According to DFT-r2SCAN, TeSe2 [C2] has an E_form of -0.01 eV per atom. According to DFT-r2SCAN, IrPtGe2 [P21/m] has a compression modulus of 180 GPa. According to DFT-HSE06, Sn12Ge3IrO31F [Fmm2] has an E_form of -1.60 eV per atom. According to DFT-r2SCAN, V47CrGa15BC16 [Pm] has a cell volume per atom of 11.9 Å3/atom. According to r2SCAN+rVV10, the (110) surface plane of PtPbBi [F-43m] has a γ_surf of 0.65 J/m^2. According to DFT-r2SCAN, Y2CoAl [Pnma] has a crystal density of 4.78 g/cc, an E_compound − E_competing phases of 99 meV atom⁻¹, a cohesive energy per atom of 4.35 eV per atom and a total DOS at the Fermi energy of 0.68 per eV per atom. According to DFT-r2SCAN, aluminum telluride [Cmc21] has a compression modulus of 24 GPa. According to DFT-r2SCAN, TlInF4 [C2/c] has a cell volume per atom of 16.8 Å3/atom. According to r2SCAN+rVV10, Ta(SeO3)F3 [R-3] has a cell volume per atom of 14.1 Å3/atom. According to evGW0 from r2SCAN, MgAlF5 [C2/c] has a minimum direct band gap (evGW0) of 13.07 eV. According to DFT-r2SCAN, Ni8PdPt3Ir4O32 [Pmm2] has a compression modulus of 213 GPa. According to the study of a defect (r2SCAN, along one configuration coordinate), C on N's site in ScGaAl2N4 [Cmc21] has a width of the acceptor-related luminescence band at room temperature of 0.54 eV and a total Huang-Rhys (HR) factor of the defect centre of 9.6.